First-principles data

r²SCAN predicts that orthorhombic Be2P2O7 (space group Pnma) has a calculated electronic band gap of 7.11 eV. GGA-PBEsol predicts that a (311)-oriented surface of cubic nickel silicide (NiSi2) (space group Fm-3m) (NSP calculation) has a γ_surf of 1.52 J/m². r2SCAN+rVV10 predicts that orthorhombic indium gallium aluminum oxide (InGa2AlO6) (space group Pna2_1) has a net magnetization of 0.00 Bohr magnetons per atom. r2SCAN+U gives W2Sb4O13 (space group P1) a modulus of rigidity of 45 GPa and a Young modulus of 110 GPa.